At the r2SCAN on HSE06 geometries level, a W atom occupying a Hf lattice site next to a Zr vacancy defect in ordered Hf₀.₅Zr₀.₅O₂ (Pc) (polar orthorhombic phase, Hf and Zr in alternate (001) planes, charge -3, spin 1/2, about C1 symmetry, nucleus: Zr with 7 O at 2.04 to 2.25 Å, 3.47 Å from the atom with the most spin) shows a net spin on the atom (in its Voronoi cell) of 0.005 electrons.
According to PBEsol ΔSCF on HSE06 geometries, an O atom (bonded to 1 H at 0.97 Å, 1 Zn at 2.04 Å and 2 In at 2.12 to 2.32 Å; bonded to the added H; 5.4 Å into the amorphous InGaZnO4 from the interface) at interstitial H (charge +1; 5.8 Å into the amorphous InGaZnO4 from the interface) in a stack of amorphous HfO₂ on an amorphous InGaZnO₄ substrate (remark: atoms' shifts narrowly missed their lab check; one small model of the interface) has a core-level O 1s binding-energy shift (relative to the same atom without the defect) of 2.39 eV, an initial-state part of the O 1s shift (relative to the same atom without the defect) of 1.65 eV and a final-state (screening) part of the O 1s shift (relative to the same atom without the defect) of 0.74 eV.
At the hybrid DFT (HSE06) level, B on Si's site next to B on Si's site in HfSiO4 (I41/amd) (charge -1, spin 1/2, about C1 symmetry, nucleus: O with 1 B at 1.45 Å and 2 Hf at 2.13 to 2.23 Å, 2.51 Å from the atom with the most spin) (remark: this charge is never the stable one) shows an isotropic ¹⁷O hyperfine coupling a of -2.94 MHz, an axial ¹⁷O hyperfine coupling b (A∥ = a + 2b) of -6.50 MHz, a quadrupole coupling eQVzz/h of ¹⁷O of -4.03 MHz, a field-gradient asymmetry η of 0.51, a net spin on the atom (in its Voronoi cell) of 0.035 electrons and a net s spin on the atom (in its PAW sphere) of 0.001 electrons.
At the RPBE//r2SCAN+rVV10 level, the reaction O-Zr(C5H5)(NMe2)2* + NH3 → O-Zr(NH2)(NMe2)2* + CpH (co-reactant's ligand exchange; following O-H* + ZrCp(NMe2)3 → O-Zr(C5H5)(NMe2)2* + HNMe2; the grafted Zr is bonded to one O of the surface) on α-cristobalite SiO2(101) with 4.9 single silanols per nm² (1.63 nm² cell) (remark: r2SCAN+rVV10 missed its lab check on barriers; a barrierless path may exist; a higher saddle may lie on the way) shows an activation barrier (from the adsorbed state) of 1.44 eV, a transition-state energy (relative to the separated reactants) of 1.20 eV, a reverse barrier (from the adsorbed products) of 0.54 eV and an overall barrier (largest rise from any state to a later one, desorption included) of 1.44 eV.
According to DFT (r2SCAN), Mg on In's site next to Zr on In's site in bixbyite In2O3 (Ia-3) (charge 0, on the In site with 6 O at 2.18 Å and the In site with 6 O at 2.13 to 2.23 Å) (remark: such values missed their lab check) has an initial-state O 1s binding-energy shift from the perfect crystal (one atom 3.1 Å from the defect's centre) of 0.13 eV, an initial-state O 1s binding-energy shift from the perfect crystal (mean over 2 atoms 3.5 Å from the defect's centre) of -0.51 eV and an initial-state O 1s binding-energy shift from the perfect crystal (one atom 3.7 Å from the defect's centre) of 0.06 eV.
According to PBEsol ΔSCF on r2SCAN geometries, a Mo atom (bonded to 3 O at 2.18 to 2.40 Å and 7 Mo at 2.63 to 3.29 Å; 3.1 Å from the defect's centre; in the electrode's outer plane) at La on Mo's site (0.6 Å outside the electrode's outer plane) in a stack of amorphous Al₂O₃ film with Mo(110) top and bottom electrodes and 6.2 × 10¹⁴ cm⁻² of extra oxygen (remark: atoms' shifts narrowly missed their lab check; one small model of the interface; the stack has a lower, rebuilt form) has a core-level Mo 3d5/2 binding energy (from the Fermi level, calibrated to one measured line) of 228.20 eV, a core-level Mo 3d binding-energy shift (relative to the mean line inside the electrode without the defect) of 0.08 eV, an initial-state part of the Mo 3d shift (relative to the mean line inside the electrode without the defect) of 0.25 eV and a final-state (screening) part of the Mo 3d shift (relative to the mean line inside the electrode without the defect) of -0.17 eV.
According to LC-ωPBE-D3(BJ)/SMD//B3LYP-D4, the aqueous cleavage of the Ge-Si bond of Ge(SiH3)3-SiH3 (a cluster model of SiGe) by water (helped by NH3) (3 further explicit waters, etchant at 1 mol/L, direct path with no adduct) (remark: this method missed its lab check) has a Gibbs energy of the reactant complex relative to the separated reactants (25 °C) of 30.8 kJ/mol, a Gibbs energy of the first transition state relative to the separated reactants (Ge-O forms and Ge-Si breaks, 25 °C) of 198.5 kJ/mol, a Gibbs energy of the intermediate relative to the separated reactants (with the bond broken and a new group on the center, 25 °C) of 169.3 kJ/mol, a Gibbs energy of the second transition state relative to the separated reactants (H transfer, 25 °C) of 174.9 kJ/mol and a Gibbs energy of the product complex relative to the separated reactants (25 °C) of 53.2 kJ/mol.
At the DFT (PBEsol) level, S diffusion along the Cu(111)/N-terminated WC-type TaN(0001) coincidence interface (matched at 4:3 surface cells, rotated by 30°, TaN strained by -0.6% and -0.6%) (remark: the same calculation in r2SCAN missed its lab check; an idealized interface) shows an energy of the substitutional S above the most stable state of S there of 0.00 eV and an energy of the pair of substitutional S and a vacancy on Cu sites above the most stable state of S there of 0.26 eV.
According to rev-vdW-DF2, an ordered monolayer of the thiol C10H5F17S (R-SH → RS* + H*, R = 1H,1H,2H,2H-perfluorodecyl, H* on a surface anion) on unpassivated (110) face of rutile-structured TiO₂ (3.49 molecules per nm², 2 per cell) (remark: this kind of calculation missed its lab check; sensitive to the slab's thickness; such tilts were far too large; protons moved, so the layer isn't quite the equation's product) has a mean tilt of the tails from the surface normal of 24 degrees.
At the rev-vdW-DF2 level, a single Ti-for-Ni substitution 1.4 Å under the terminating Al plane of NiAl(100) (remark: this method missed its lab check on pure metals; the clean slab may be magnetic; metastable, as a structure with a displaced host atom lies lower) shows a substitution energy (Ti taken from solid Ti, Ni returned to ferromagnetic solid Ni) of 1.21 eV.
At the hybrid DFT (HSE06) level, a Sn atom occupying a Ge lattice site next to a Si vacancy defect in zinc blende Si₀.₅Ge₀.₅ (an ordered alloy, charge -1, spin 1/2, about Cs symmetry, nucleus: Ge with 3 Si at 2.39 to 2.45 Å and 1 Sn at 3.02 Å, with the most spin, mean of 2 alike) (remark: sensitive to the k-mesh) shows a net spin on the atom (in its Voronoi cell) of 0.194 electrons, a net s spin on the atom (in its PAW sphere) of 0.026 electrons and a net p spin on the atom (in its PAW sphere) of 0.093 electrons.
According to r2SCAN+rVV10, a single Sb adatom on W(100) (remark: not checked against measurements; the program warned about an electronic state; the slab's magnetism may be an artefact) has an adsorption energy from the free atom (negative if bound) of -5.637 eV.